DFT results

An O atom (bonded to 1 In, 1 Ga and 2 Zn; 2.87 Å from the defect) at interstitial H (charge +1; as a hydroxyl; nearest metals Zn at 2.5 Å, Zn at 2.5 Å, In at 2.6 Å, Zn at 2.7 Å and Ga at 3.1 Å) in amorphous InGaZnO₄ (a-InGaZnO₄) was studied in LAK on r2SCAN geometries (remark: such values missed their lab check; a learned potential made the glass; includes a lasting rearrangement of the glass; the sign means little, as η is near 1), where its electric quadrupole coupling constant C_Q of the O-17 nucleus equals 2.04 MHz.
An O atom (bonded to 1 In, 1 Ga and 1 Zn; 3.39 Å from the defect) at interstitial H (charge -1; as a hydroxyl; nearest metals Ga at 2.5 Å, Ga at 2.7 Å, In at 2.8 Å, In at 3.0 Å and Ga at 3.2 Å) in amorphous In-Ga-Zn oxide (In:Ga:Zn = 2:3:1) was studied in LAK on r2SCAN geometries (remark: such values missed their lab check; a learned potential made the glass; it may ionize in a larger cell; metals trap two of the electrons, and in HSE06 such forms are almost never as stable as charge +1), where its electric quadrupole coupling constant C_Q of the O-17 nucleus equals 3.13 MHz.
An O atom (bonded to 4 In; 3.07 Å from the defect) at interstitial H (charge -1; as a hydroxyl; nearest metals In at 2.6 Å, In at 2.7 Å, In at 2.8 Å, In at 2.8 Å and Zn at 3.1 Å) in amorphous mixed oxide of indium, gallium and zinc in the atomic proportions 4:2:3 was studied in HSE06 on r2SCAN geometries (remark: such values missed their lab check; a learned potential made the glass; it may ionize in a larger cell; metals trap two of the electrons, and in HSE06 such forms are almost never as stable as charge +1; includes a lasting rearrangement of the glass), where its electric quadrupole coupling constant C_Q of the O-17 nucleus equals 2.11 MHz.
Within HSE06 on r2SCAN geometries, an O atom (bonded to 4 In at 2.17 to 2.32 Å) in amorphous mixed oxide of indium, gallium and zinc in the atomic proportions 2:1:1 (no defects, quench #3) (remark: such values missed their lab check; a learned potential made the glass) is found to have an electric quadrupole coupling constant C_Q of the O-17 nucleus of -3.04 MHz.
Within DFT-r2SCAN, an O atom (bonded to 4 In; 3.00 Å from the defect) at interstitial H (charge +1; as a hydroxyl; nearest metals In at 2.5 Å, In at 2.7 Å, In at 2.7 Å, Ga at 2.8 Å and Ga at 2.9 Å) in indium gallium oxide (amorphous, 3 In per 1 Ga) (remark: such values missed their lab check; a learned potential made the glass; includes a lasting rearrangement of the glass; the sign means little, as η is near 1) is found to have an electric quadrupole coupling constant C_Q of the O-17 nucleus of 3.21 MHz and a quadrupolar asymmetry parameter η_Q of 0.94.
An O atom (bonded to 2 In and 2 Zn; 3.58 Å from the defect) at an O vacancy holding two H (charge +2; as one H on metal and a hydroxyl; the missing O was bonded to 2 In and 1 Ga; nearest metals Ga at 1.7 Å, In at 2.1 Å, Zn at 3.2 Å, In at 3.3 Å and Zn at 3.4 Å) in amorphous mixed oxide of indium, gallium and zinc in the atomic proportions 5:1:6 was studied in DFT-r2SCAN (remark: such values missed their lab check; a learned potential made the glass), where its electric quadrupole coupling constant C_Q of the O-17 nucleus equals 5.18 MHz and its quadrupolar asymmetry parameter η_Q equals 0.59.
Within LAK on r2SCAN geometries, an O atom (bonded to 4 In; 3.60 Å from the defect) at an O vacancy (charge +2; the missing O was bonded to 3 In; nearest metals In at 2.3 Å, In at 2.6 Å, In at 2.6 Å, Zn at 2.9 Å and In at 2.9 Å) in amorphous mixed oxide of indium, gallium and zinc in the atomic proportions 5:1:3 (remark: such values missed their lab check; a learned potential made the glass) is found to have an electric quadrupole coupling constant C_Q of the O-17 nucleus of 3.40 MHz.
An O atom (bonded to 3 In at 2.14 to 2.20 Å) in amorphous mixed oxide of indium, gallium and zinc in the atomic proportions 10:1:1 (no defects, quench #1) was studied in r2SCAN with semicore states (remark: such values missed their lab check; a learned potential made the glass; the sign means little, as η is near 1), where its electric quadrupole coupling constant C_Q of the O-17 nucleus equals 1.98 MHz.
An O atom (bonded to 1 In and 3 Zn; to 1 In and 4 Zn without the defect; 3.22 Å from the defect) at an O vacancy (charge +2; the missing O was bonded to 2 In and 2 Zn; nearest metals In at 1.6 Å, Zn at 2.8 Å, In at 2.8 Å, Zn at 3.2 Å and Zn at 3.2 Å) in indium zinc oxide (amorphous, 1 In per 3 Zn) was studied in LAK on r2SCAN geometries (remark: such values missed their lab check; a learned potential made the glass; includes a lasting rearrangement of the glass), where its electric quadrupole coupling constant C_Q of the O-17 nucleus equals -2.09 MHz.
Within LAK on r2SCAN geometries, an O atom (bonded to 2 In and 1 Zn; 3.56 Å from the defect) at an O vacancy holding two H (charge 0; as two H on metals; the missing O was bonded to 2 In and 1 Ga; nearest metals In at 1.8 Å, Ga at 1.8 Å, In at 2.3 Å, Ga at 3.1 Å and Ga at 3.2 Å) in amorphous mixed oxide of indium, gallium and zinc in the atomic proportions 1:3:2 (remark: such values missed their lab check; a learned potential made the glass) is found to have an electric quadrupole coupling constant C_Q of the O-17 nucleus of 5.78 MHz.
Within HSE06 on r2SCAN geometries, an O atom (bonded to 3 In and 1 Ga; 3.72 Å from the defect) at interstitial H (charge +1; as a hydroxyl; nearest metals In at 2.4 Å, In at 2.8 Å, Zn at 2.8 Å, In at 2.8 Å and In at 2.9 Å) in amorphous mixed oxide of indium, gallium and zinc in the atomic proportions 3:1:1 (remark: such values missed their lab check; a learned potential made the glass) is found to have an electric quadrupole coupling constant C_Q of the O-17 nucleus of -1.20 MHz.
Within DFT-r2SCAN, an O atom (bonded to 1 In and 3 Zn; 3.75 Å from the defect) at an O vacancy holding one H (charge +1; as H on metal; the missing O was bonded to 1 In and 2 Zn; nearest metals Zn at 1.8 Å, Zn at 1.9 Å, In at 2.8 Å, Zn at 2.8 Å and Zn at 3.3 Å) in amorphous In-Ga-Zn oxide (In:Ga:Zn = 1:1:2) (remark: such values missed their lab check; a learned potential made the glass) is found to have an electric quadrupole coupling constant C_Q of the O-17 nucleus of -2.64 MHz and a quadrupolar asymmetry parameter η_Q of 0.71.
An O atom (bonded to 2 In and 2 Zn; 2.94 Å from the defect) at an O vacancy (charge 0; the missing O was bonded to 2 In and 3 Zn; nearest metals Zn at 1.7 Å, In at 2.0 Å, Zn at 2.2 Å, Zn at 2.6 Å and In at 2.6 Å) in indium zinc oxide (amorphous, 1 In per 1 Zn) was studied in LAK on r2SCAN geometries (remark: such values missed their lab check; a learned potential made the glass), where its electric quadrupole coupling constant C_Q of the O-17 nucleus equals -3.72 MHz.
An O atom (bonded to 2 Ga and 1 Zn; 3.39 Å from the defect) at an O vacancy holding one H (charge -1; as H on metal; the missing O was bonded to 2 Ga and 1 Zn; nearest metals Ga at 1.6 Å, Ga at 1.7 Å, Zn at 2.1 Å, Zn at 2.6 Å and Zn at 3.5 Å) in gallium zinc oxide (amorphous, 1 Ga per 2 Zn) was studied in LAK on r2SCAN geometries (remark: such values missed their lab check; a learned potential made the glass; metals trap two of the electrons, and in HSE06 such forms are almost never as stable as charge +1), where its electric quadrupole coupling constant C_Q of the O-17 nucleus equals 4.99 MHz.
Within DFT-r2SCAN, an O atom (bonded to 3 In and 1 Ga; 2.66 Å from the defect) at an O vacancy (charge 0; the missing O was bonded to 2 In and 2 Ga; nearest metals In at 2.1 Å, In at 2.1 Å, Ga at 2.1 Å, Ga at 2.4 Å and In at 3.5 Å) in amorphous mixed oxide of indium, gallium and zinc in the atomic proportions 3:2:1 (remark: such values missed their lab check; a learned potential made the glass; the sign means little, as η is near 1) is found to have an electric quadrupole coupling constant C_Q of the O-17 nucleus of 2.32 MHz and a quadrupolar asymmetry parameter η_Q of 0.92.
An O atom (bonded to 1 In, 1 Ga and 1 Zn; 2.64 Å from the defect) at an O vacancy holding one H (charge -1; as H on metal; the missing O was bonded to 2 Ga and 1 Zn; nearest metals Zn at 1.7 Å, Ga at 1.8 Å, Ga at 2.6 Å, Zn at 2.9 Å and In at 3.2 Å) in amorphous mixed oxide of indium, gallium and zinc in the atomic proportions 2:1:2 was studied in HSE06 on r2SCAN geometries (remark: such values missed their lab check; a learned potential made the glass; it may ionize in a larger cell; metals trap two of the electrons, and in HSE06 such forms are almost never as stable as charge +1; includes a lasting rearrangement of the glass), where its electric quadrupole coupling constant C_Q of the O-17 nucleus equals 5.11 MHz.
Within HSE06 on r2SCAN geometries, an O atom (bonded to 1 Ga and 3 Zn; 2.68 Å from the defect) at an O vacancy holding two H (charge 0; as two H on metals; the missing O was bonded to 2 Ga and 1 Zn; nearest metals Zn at 1.9 Å, Ga at 1.9 Å, Ga at 2.1 Å, Ga at 3.0 Å and Ga at 3.1 Å) in amorphous mixed oxide of indium, gallium and zinc in the atomic proportions 1:1:4 (remark: such values missed their lab check; a learned potential made the glass; includes a lasting rearrangement of the glass) is found to have an electric quadrupole coupling constant C_Q of the O-17 nucleus of 1.89 MHz.
An O atom (bonded to 1 Ga and 3 Zn; 3.81 Å from the defect) at an O vacancy holding one H (charge +1; as H on metal; the missing O was bonded to 1 Ga and 2 Zn; nearest metals Ga at 1.9 Å, Zn at 2.0 Å, Zn at 2.6 Å, Zn at 2.8 Å and Zn at 2.9 Å) in gallium zinc oxide (amorphous, 1 Ga per 5 Zn) was studied in HSE06 on r2SCAN geometries (remark: such values missed their lab check; a learned potential made the glass; includes a lasting rearrangement of the glass), where its electric quadrupole coupling constant C_Q of the O-17 nucleus equals -3.01 MHz.
An O atom (bonded to 3 Ga at 1.85 to 1.98 Å) in amorphous Ga₂O₃ (a-Ga₂O₃) (no defects, quench #2) was studied in LAK on r2SCAN geometries (remark: such values missed their lab check; a learned potential made the glass), where its electric quadrupole coupling constant C_Q of the O-17 nucleus equals 3.65 MHz.
An O atom (bonded to 1 In and 3 Zn at 1.93 to 2.21 Å) in amorphous mixed oxide of indium, gallium and zinc in the atomic proportions 1:3:6 (no defects, quench #3) was studied in LAK on r2SCAN geometries (remark: such values missed their lab check; a learned potential made the glass), where its electric quadrupole coupling constant C_Q of the O-17 nucleus equals 2.23 MHz.
Within HSE06 on r2SCAN geometries, an O atom (bonded to 1 In and 3 Ga; 3.93 Å from the defect) at interstitial H (charge +1; as a hydroxyl; nearest metals Ga at 2.5 Å, Ga at 2.6 Å, In at 2.7 Å, Ga at 2.7 Å and In at 2.9 Å) in indium gallium oxide (amorphous, 1 In per 2 Ga) (remark: such values missed their lab check; a learned potential made the glass; includes a lasting rearrangement of the glass) is found to have an electric quadrupole coupling constant C_Q of the O-17 nucleus of 3.63 MHz.
Within LAK on r2SCAN geometries, an O atom (bonded to 2 In and 2 Ga at 1.87 to 2.28 Å) in amorphous In-Ga-Zn oxide (In:Ga:Zn = 2:2:1) (defect-free, quenched sample 8) (remark: such values missed their lab check; a learned potential made the glass) is found to have an electric quadrupole coupling constant C_Q of the O-17 nucleus of 2.49 MHz.